DFT results

CmRu2Si2 (I4/mmm) by r2SCAN meta-GGA -> V/N 16.9 Å3/atom